Ba2P [I4/mmm] by PBEsol (remark: doubtful) => density of states within about 0.4 eV of the Fermi level 0.577 states/eV per atom
Sc$_4$N$_2$SbTe [P$\bar{6}$m2] by r2SCAN => volume 17 Å³/atom
ScIn$_2$AlN$_4$ [R$\bar{3}$m], under an applied pressure of 2 GPa by r2SCAN => volume 11 Å³/atom
SrMgAg5 [I-4m2], -1.5% uniaxial strain along [001] by HSE06 => volume 21 Å³/atom
Ti3VGa2N2 [P3m1] by PBEsol => elastic constant C33 315.3 GPa, elastic constant C44 134.9 GPa, Poisson's ratio (Hill average) 0.223, longitudinal speed of sound in a polycrystal 7.471 km/s, transverse speed of sound in a polycrystal 4.461 km/s, elastic Debye temperature 636.5 K
lutetium orthoaluminate (LuAlO$_3$) [R$\bar{3}$c] by PBEsol+SOC => calculated smallest direct gap 5.034 eV
TiTaW$_2$Mo$_4$ [P4/mmm] by PET-MAD-S 1.6 (machine-learned potential) => volume 16 Å³/atom
La$_4$Ti$_3$O$_{12}$ [R$\bar{3}$], +2.4% biaxial strain parallel to (11$\bar{2}$0) by r2SCAN => lattice constant c 26.84 Å, density 6.129 g/cm³, mean distance to the nearest neighbour 2.022 Å, shortest distance from Ti to its first shell of neighbours 1.865 Å, longest distance from Ti to its first shell of neighbours 2.157 Å, strain normal to the (11-20) plane -1.641 % [measured: unstrained La4Ti3O12 (12R, R-3): a = 5.551, c = 26.178 Å]